Calculated properties

crystal & system & theory & remark & shortest O–Al bond length [Å] & length of the longest oxygen–aluminum bond [Å] & d(O–Hf_ads) [Å] \\
\hline
a-Al$_2$O$_3$ with F coverage of 7.2 nm⁻² & surface O atom (bonded to 2 Al, and to Hf of the adsorbate; 2.1 Å below the adsorbate-free surface's top heavy atom) beside intact adsorbed HfCl4, coverage 0.90 × 10¹⁴ cm⁻² & r²SCAN+rVV10 & one small patch, and a learned potential made the glass; the surface is metastable, as it has a lower form; at best metastable, as a reacted form is lower & 1.74 & 1.75 & 2.33 \\